First-principles data

We ran RPBE//r²SCAN+rVV10 on an inhibitor layer of methoxytrimethylsilane (bound by SiMe3(OMe) → SiC4H11O* + ½ H2) on clean W(110) (1.48 nm² cell) (remark: r2SCAN+rVV10 missed its lab check on layers' densities and losses; a molecule has in effect broken) and found that its reaction energy per molecule for raising the grafting density from 1.3 to 2 nm⁻² is 0.55 eV, its reaction energy per molecule for raising the grafting density from 2 to 2.7 nm⁻² is 1.49 eV and its reaction energy per molecule for raising the grafting density from 2.7 to 3.4 nm⁻² is 3.67 eV.